Simulation summary

Q: What does r2SCAN+D3(BJ) give for trigonal Sc2H2FBr3 in P3m1, #156 (+2.25% [11-20]/[0001] shear strain)?
A: The calculated smallest direct gap is 3.285 eV.

Task: estimate the PBE result for trigonal Co3Zn2Sn in P-3m1, #164.
Answer: volume 13 Å³ per atom

Task: estimate the LDA result for tetragonal ordered In0.5Ga0.5Te in I4cm, #108 (remark: doubtful: it includes the strain energy of another functional's geometry).
Answer: energy of formation -0.3 eV per atom

Q: What does PBEsol give for La4PSe3 in I4/mmm (+2.25% biaxial strain in the (001) plane, other dimensions held)?
A: The density of states within about 0.2 eV of the Fermi level is 0.527 states/eV per atom, the energy relative to the unstrained cell is 17.00 meV/atom and the mean in-plane stress, positive in tension is 4.150 GPa.

Q: What does r²SCAN give for monoclinic Ba4Zn2PNAs2 in Pm, #6 (under biaxial strain of -1.5% in the (001) plane)?
A: The volume is 28 Å³ per atom.

Task: estimate the r²SCAN result for monoclinic Na2ScTiO4 in P2/m, #10.
Answer: density 3.762 g/cm³, mean distance to the nearest neighbour 2.164 Å, lattice constant a 5.376 Å, lattice constant b 3.089 Å, lattice constant c 5.680 Å and β of the conventional cell 108.4 °

Task: estimate the r²SCAN result for hexagonal Pd2Si (under biaxial strain of -2% in the (10-10) plane).
Answer: lattice constant c 3.431 Å, density 9.579 g/cm³, mean distance to the nearest neighbour 2.434 Å, shortest distance from Si to its first shell of neighbours 2.380 Å, longest distance from Si to its first shell of neighbours 2.680 Å and strain normal to the (10-10) plane 2.761 %
When unstrained Pd2Si (Fe2P type, P-62m) is measured, a = 6.496, c = 3.433 Å. When unstrained Pd2Si (P-62m) is measured, the density is 9.59 g/cm³.

Q: What does PET-OMat-S (machine-learned potential) give for hexagonal MgLaPd in P-62m, #189?
A: The energy of formation is -0.7 eV per atom.

Task: estimate the WC result for tetragonal MgMnSe2 in P4/mmm, #123 (remark: not the ground state).
Answer: density of states within about 0.4 eV of the Fermi level 0.258 states/eV per atom, spin polarisation near the Fermi level 1.33 % and largest spin moment on one atom 4.173 μB

Task: estimate the r²SCAN result for orthorhombic LaCuO3 in Ama2, #40.
Answer: calculated smallest direct gap 1.210 eV

Task: estimate the r2SCAN+rVV10 result for K2MgCoH6 in P-3m1 (at 10 GPa).
Answer: density of states within about 0.2 eV of the Fermi level 0.286 states/eV per atom

Q: What does rVV10 give for triclinic C11H24Cl6Al2Te2 in P-1, #2 (remark: without LO-TO splitting)?
A: The top optical phonon is 3060 cm⁻¹.